First-principles data

1. TiMo3Se2Te6 (space group #156), point defect P_Te (site 1 of 6), 1 in every 18 substituted: HSE06 (remark: doubtful: it includes the strain energy of another functional's geometry) substitution energy 0.7 eV